At the DFT-PBE level, Sr2MnPtO6 (Fm-3m) shows a V/N of 12.2 Å³ per atom.

At the DFT-PBE level, Ca2BN2Br (#166) shows a V/N of 18.9 Å³ per atom.

According to DFT (r2SCAN), OsTiSrKO6 (#216) has a V/N of 11.9 Å³ per atom.

According to r2SCAN+rVV10, Pb2ZrO4 (I4/mmm) has a V/N of 15.9 Å³ per atom.

At the r2SCAN+rVV10 level, Mn2ZnAl2P4 (P3m1) shows a V/N of 19.0 Å³ per atom.

According to r2SCAN+rVV10, CdLiPS4 (#82) has a V/N of 23.0 Å³ per atom.

At the r2SCAN+U level, Ni3Tl2K2Cl10 (#12) shows a V/N of 24.9 Å³ per atom.

According to DFT-PBE, ordered LiHgOBr0.5Cl0.5 (#51) has a V/N of 19.6 Å³ per atom.